Simulation summary

- MoSi₂ (C11b), (103)[010] symmetric tilt GB, P on Si site, one solute atom per 0.99 nm²: RPBE (remark: not checked against measurements) segregation energy at the most stable site, relative to a substitutional site in bulk MoSi₂ (negative = favorable segregation) -0.03 eV